First-principles data

| formula | system | theory | remark | packing density with the lowest energy per molecule (out of 2.74 and 4.11) [molecules/nm²] |
|---|---|---|---|---|
| bare (1-102)-oriented α-Al2O3 substrate | ordered monolayer of the alcohol C18H38O (R-OH → RO* + H*, R = octadecyl, H* on a surface anion) | optB88-vdW on rev-vdW-DF2 geometries | this kind of calculation missed its lab check | 4.11 |